DFT results

Within r2SCAN, the hydrogen interstitial (H_i) in La3Ni2Zn in #14 (remark: in a cell of 24 atoms) is found to have a binding energy of one added H atom of 0.78 eV and a volume that one added H atom takes up of 5.0 Å³. Within r2SCAN, Pr2Zn2I in #187 is found to have a mean surface energy of the equilibrium shape of 0.64 J/m², a share of the equilibrium shape on its main form of face of 41 %, a flatness of the equilibrium shape of 2.17, an elongation of the equilibrium shape of 1, a sphericity of the equilibrium shape of 0.86 and a formation energy of a 5 nm particle of -0.607 eV per atom. Within r2SCAN+rVV10, Hg2Mo2TeO9 in #14 is found to have a density of 7.01 g/cm³, an energy above competing phases of 4 meV/atom and a cohesive energy of 4.52 eV/atom. kesterite Cu2BeSnSe4 was studied in HSE06, where its calculated least direct gap equals 1.23 eV. Within HSE06, MgPbP2 in #122 is found to have a calculated band gap of 1.12 eV. LiPbInO4 in P4322 was studied in r2SCAN+rVV10, where its volume equals 13.4 Å³/atom. In experiments on Mo2GaC (P63/mmc), the density is 8.79 g/cm³ (theoretical density from lattice parameters). Within revTPSS, Mo2GaC MAX phase in P63/mmc is found to have a density of 8.70 g/cm³ and a states at Fermi level of 0.55 per eV per atom. Within r2SCAN, Sc31CrAg32 in #229 is found to have a largest atomic moment of 4.00 μB, a magnetisation of 0.03 T, a size of the spin polarisation at Fermi level of 2 % and a lead of parallel spins over the best other order of 12 meV per magnetic atom. The (331) facet of B32 NaIn was studied in r2SCAN, where its work function equals 2.92 eV. Ba5OS4 in I4 was studied in r2SCAN, where its shear modulus equals 25 GPa and its Young's modulus equals 63 GPa. Within r2SCAN, W13Mo3 in Amm2 is found to have a net magnetic moment of 0.00 μB/atom. Pd16O in #217 was studied in r2SCAN (remark: the magnetic order is undecided), where its largest atomic moment equals 0.20 μB, its magnetisation equals 0.12 T, its size of the spin polarisation at Fermi level equals 31 % and its lead of parallel spins over the best other order equals 1.2 meV per magnetic atom. The (10-14) facet of NaTaN2 in #166 was studied in r2SCAN, where its ionization energy equals 4.22 eV. As measured, CaI2 (P-3m1) has a formation enthalpy of -533 kJ/mol (298 K). Within r2SCAN+rVV10, calcium iodide in #164 is found to have a formation energy of -1.85 eV/atom. Within r2SCAN+rVV10, La6IrO12 in #148 is found to have a formation energy of -3.17 eV/atom. Within r2SCAN+U, SrCoGe2O6 in #15 is found to have a density of 5.11 g/cm³ and an energy above competing phases of -5 meV/atom. Zr2Co2Zn in #127 was studied in r2SCAN, where its volume equals 16.2 Å³/atom. Gd3InSi in #140 was studied in r2SCAN, where its density equals 7.63 g/cm³, its energy above competing phases equals 27 meV/atom, its cohesive energy equals 4.46 eV/atom and its states at Fermi level equals 0.47 per eV per atom. Within r2SCAN, the (110) surface of B20 MnSi in P213 is found to have a work function of 4.93 eV. Nb2B5 in C2/c was studied in r2SCAN, where its net magnetic moment equals 0.00 μB/atom. molybdenum oxytrifluoride in #63 was studied in HSE06+D3 (remark: the magnetic order is undecided), where its net magnetic moment equals 0.00 μB/atom. Within HSE06, dicesium disulfide in #71 is found to have a calculated least direct gap of 2.95 eV and a calculated band gap with spin-orbit coupling of 2.70 eV. Within HSE06, Be35IrO36 in P3m1 is found to have a calculated band gap of 3.28 eV. Within r2SCAN, against HSE06's band edges, a nickel dopant on a gallium site (Ni_Ga) in strontium gallate in #14 is found to have a defect's donor level, below the conduction-band bottom of 3.73 eV, a defect's acceptor level, above the valence-band top of 3.11 eV and a defect's deepest level, from the nearer band edge of 1.83 eV. NbPtMoS7 in #12 (non-spin-polarized) was studied in r2SCAN+D4, where its volume equals 19.7 Å³/atom. UHfTa2C4 in #160 was studied in r2SCAN, where its formation energy equals -0.72 eV/atom. Bi4Te3S3 in R3m was studied in r2SCAN+rVV10, where its energy of the cheapest swap of two unlike atoms equals 1.35 eV. The iodine interstitial (I_i) in Ba3Sc4O9 in #166 was studied in the study of a defect (r2SCAN, against HSE06's band edges), where its defect's formation energy in mid-gap, under the growth that favours it equals 7.40 eV. Within r2SCAN, the (112) surface of LiMgAg3 in P21/m is found to have a work function of 3.86 eV. CrV(P2O7)2 in #1 was studied in r2SCAN+U+rVV10 (remark: the magnetic order is undecided), where its net magnetic moment equals 0.15 μB/atom. Experimentally, Ge2Se3 (amorphous) has an optical gap of 1.8 eV. Ge2Se3 in #166 was studied in HSE06+D3, where its calculated band gap equals 0.00 eV. Within r2SCAN, the (001) facet of AgSi15B8P8 in #5 is found to have a surface energy of 1.34 J/m2.